monoclinic Ni2Rh2Zn (C2/m) by DFT (r2SCAN) -> worst-axis resistivity scaling figure of merit ρ_0 × λ 16.2 ×10⁻¹⁶ Ω m², current spin polarization 47 %
tetragonal La2Ni3ZnSi4 (P-4m2) by DFT (r2SCAN) -> optical absorption per unit volume of a small spherical particle in water between 400 and 700 nm 16 μm²/μm³, optical absorption per unit volume of a small spherical particle in water between 700 and 1350 nm 7.8 μm²/μm³
hexagonal CaMg3Ni2 (P6/mmm) by DFT (r2SCAN) -> position of the reflectivity dip 620 nm, R at the reflectance dip 57 %
N2TeSe2 (C2/m) by r2SCAN+rVV10 -> compression modulus 14 GPa